Simulation summary

r2SCAN+rVV10 gives the monoclinic Au3F8(1 0 -1) surface (P2_1/c) (top layer F, then AuF2, F and Au) an outward relaxation of surface F atoms relative to the slab center of 0.22 Å.